DFT results

According to MACE-MPA-0 (machine-learned potential), Pb4SnTe5 in I4/mmm (remark: without LO-TO splitting) has a highest phonon wavenumber at q = 0 (without LO–TO splitting) of 130 cm^-1. At the PET-OMAD-S (machine-learned potential) level, Y2PtTe in R3m (remark: without LO-TO splitting) shows a highest phonon wavenumber at q = 0 (without LO–TO splitting) of 192 cm^-1. At the PBEsol level, Ba2CaAu in R3m (remark: without LO-TO splitting) shows a highest phonon wavenumber at q = 0 (without LO–TO splitting) of 150 cm^-1. According to PBEsol, Ba5Mg4Ga in P4/mmm (remark: without LO-TO splitting) has a highest phonon wavenumber at q = 0 (without LO–TO splitting) of 160 cm^-1. According to PBEsol, ordered Mg0.2Zn0.8S0.8Te0.2 in R3m (remark: without LO-TO splitting) has a highest phonon wavenumber at q = 0 (without LO–TO splitting) of 376 cm^-1. At the PBEsol level, La5As4S in I4/mmm (remark: without LO-TO splitting) shows a highest phonon wavenumber at q = 0 (without LO–TO splitting) of 223 cm^-1. At the PET-OMat-S (machine-learned potential) level, CsKNaP in P-3m1 (remark: doubtful: it relaxed to a cell whose proportions differ from the given one's by over 8%; without LO-TO splitting) shows a highest phonon wavenumber at q = 0 (without LO–TO splitting) of 181 cm^-1. According to PBEsol, Ti4Mo in P21/m (remark: without LO-TO splitting) has a highest phonon wavenumber at q = 0 (without LO–TO splitting) of 260 cm^-1. At the PET-OMat-S (machine-learned potential) level, MnRuCoGa in F-43m (remark: without LO-TO splitting) shows a highest phonon wavenumber at q = 0 (without LO–TO splitting) of 242 cm^-1. According to PBEsol, CrRh2 in P-62m (remark: without LO-TO splitting) has a highest phonon wavenumber at q = 0 (without LO–TO splitting) of 311 cm^-1. At the PBEsol level, ordered Mg0.2Hg0.8S0.2Te0.8 in Imm2 (remark: without LO-TO splitting) shows a highest phonon wavenumber at q = 0 (without LO–TO splitting) of 312 cm^-1. At the MACE-MPA-0 (machine-learned potential) level, CoAu3Al6 in P3m1 (remark: without LO-TO splitting) shows a highest phonon wavenumber at q = 0 (without LO–TO splitting) of 342 cm^-1. According to PET-MAD-S 1.6 (machine-learned potential), PtBiS in P213 (remark: without LO-TO splitting) has a highest phonon wavenumber at q = 0 (without LO–TO splitting) of 249 cm^-1. At the PET-OMat-S (machine-learned potential) level, Ba4Rh2AuZn in P-6m2 (remark: without LO-TO splitting) shows a highest phonon wavenumber at q = 0 (without LO–TO splitting) of 168 cm^-1. At the PBEsol level, HfNiGe in F-43m (remark: without LO-TO splitting) shows a highest phonon wavenumber at q = 0 (without LO–TO splitting) of 249 cm^-1. According to LDA, RuNi2Cu in P4/mmm (remark: without LO-TO splitting) has a highest phonon wavenumber at q = 0 (without LO–TO splitting) of 296 cm^-1. According to PET-MAD-S 1.6 (machine-learned potential), ordered Ga0.6Al0.4P0.2As0.8 in Cm (remark: without LO-TO splitting) has a highest phonon wavenumber at q = 0 (without LO–TO splitting) of 413 cm^-1. According to PBEsol, YNbAsO in P4/nmm (remark: without LO-TO splitting) has a highest phonon wavenumber at q = 0 (without LO–TO splitting) of 496 cm^-1. At the PBEsol level, Y4PdCu2Zn in R-3m (remark: without LO-TO splitting) shows a highest phonon wavenumber at q = 0 (without LO–TO splitting) of 167 cm^-1. At the r²SCAN level, BaIn3Bi in I4mm (remark: without LO-TO splitting) shows a highest phonon wavenumber at q = 0 (without LO–TO splitting) of 137 cm^-1. At the LDA level, Ti3Ru in Immm (remark: without LO-TO splitting) shows a highest phonon wavenumber at q = 0 (without LO–TO splitting) of 295 cm^-1. At the PET-OMAD-S (machine-learned potential) level, MgGeN2 in I-42d (remark: without LO-TO splitting) shows a highest phonon wavenumber at q = 0 (without LO–TO splitting) of 726 cm^-1. According to PBEsol, La4YIn5 in P4/mmm (remark: without LO-TO splitting) has a highest phonon wavenumber at q = 0 (without LO–TO splitting) of 138 cm^-1. According to MACE-MPA-0 (machine-learned potential), LaAl2C2 in P-3m1 (remark: without LO-TO splitting) has a highest phonon wavenumber at q = 0 (without LO–TO splitting) of 580 cm^-1.